Simulation summary

| compound | space group | functional | cell volume per atom [Å³/atom] |
|---|---|---|---|
| Zr4Ti2Sn3C3 | C2/c | r2SCAN meta-GGA | 17.0 |